At the SCAN level, a nanosheet of ordered Sn0.75Ge0.25S0.25Se1.75 (isotropic in-plane strain of +2%) (remark: doubtful) shows an E_vac − E_CBM of 5.57 eV.